* TiVO4 (I41md): LDA+U magnetic moment 0.2 μB/atom
* Pb2CdSn3S6 (P-1): PBEsol lattice parameter a 4.087 Å, unit-cell edge length b 8.175 Å, lattice constant c 9.093 Å
* LiScAs2O7 (C2), point defect V(O)^× (site 2 of 4), 33-atom cell, from the pure elements: PBEsol ΔEf 2.2 eV
* Hf6GaSb2 (P-62m), point defect As(Sb), 1 in 6: rMS-RPBEl electronic DOS in a window of about ±0.4 eV centered on the Fermi energy 0.389 states/eV per atom
* CdSe (Fm-3m), I substituting for Se, 1 in 16: BEEF-vdW ΔE_sub -0.2 eV
* Ba2Pt6AlP (R-3m), point defect Ba(i)^×, 30-atom cell: PBEsol electronic DOS in a window of about ±0.4 eV centered on the Fermi energy 0.350 states/eV per atom
* LaAlSe2 (Pmc21): HSE06 average volume per atom 25 Å³ per atom
* Cd5ZnO6 (C2/m), (010) surface, 14.7 Å film: PBEsol+D3 electron work function 4.6 eV
* YPdAs (P31m), neutral As vacancy (next to 3 Pd and 6 Y), 27-atom cell: mBEEF (remark: doubtful: the moment doesn't fit the electron count, so bands are partly filled on this k-mesh) cell spin magnetic moment 0.533 Bohr magnetons, maximum atom-resolved spin moment 0.039 Bohr magnetons
* SrMgAl3 (I-4m2), point defect Mg(Al)^× (4-fold site), 45-atom cell: r2SCAN mean outward relaxation of the nearest neighbours around the defect 0.075 Å, largest displacement magnitude among host-lattice atoms 0.075 Å
* Pd7Sn (Fm-3m), Sb substituting for Sn, 1 in 4: PBEsol ΔE_sub 0.3 eV
* corundum-type Ti2O3 (R-3c), Al substituting for Ti, 1 in 16: LDA (remark: doubtful: it includes the strain energy of another functional's geometry) ΔE_sub 0.3 eV
* Ti2Ni2AlBi (I-42d): MACE-MPA-0 (machine-learned potential) average volume per atom 17 Å³ per atom
* Ta2PdAl3 (P63/mmc): PET-OMAD-S (machine-learned potential) lowest zone-centre optic mode frequency (negative when imaginary) 95.55 cm⁻¹
* CaAsSe3 (P1), point defect S(As) (site 1 of 2), 1 in 6: HSE06 theoretical energy gap between occupied and unoccupied states 0.469 eV, cell spin magnetic moment 1 Bohr magnetons, maximum atom-resolved spin moment 0.245 Bohr magnetons
* CdHg2ZnS4 (R3m), Ga substituting for Zn, 1 in 4: r2SCAN lattice parameter a 4.100 Å, lattice constant c 40.47 Å, average nearest-neighbor distance at the 4-coordinate dopant site 2.399 Å, change in average atomic volume 1.287 %